Crystal; Space group; Functional; Remark; Heat of formation [eV/atom]
V-Cr-Pt compound VCrPt14; Imm2; DFT (r2SCAN); -; -0.15
ZrCoNi2Al4; P4/mmm; PET-OMat-S (machine-learned potential); -; -0.49
iron germanide Fe7Ge; Fm-3m; hybrid DFT (HSE06); doubtful: it includes the strain energy of another functional's geometry; -0.01
V-Rh compound VRh; Pmma; r2SCAN+SOC; -; -0.39